{"formula": "BiInO3", "sg": "Pna21", "case": "neutral In vacancy, In-rich", "xc": "r2SCAN", "remark": "ends as Bi on In's site beside a vacancy of Bi", "E_form [eV]": 6.08}
{"formula": "Li2ZnBr4", "sg": "Pnma", "case": "neutral Zn vacancy, Zn-rich", "xc": "r2SCAN", "E_form [eV]": 4.47}